Calculated properties

Calculations on Mo2 W1 (space group C2/m, no. 12) (+5.4% shear strain between [010] and [001]) with rev-vdW-DF2 yield a density of states N(E) averaged over approximately E_F ± 0.2 eV of 0.577 states/eV per atom.
Calculations on Al1 Au1 Se1 Te1 (space group P4/nmm, no. 129) (-1.5% biaxial strain in the (001) plane) with DFT-LDA yield a density of states N(E) averaged over approximately E_F ± 0.2 eV of 0.228 states/eV per atom.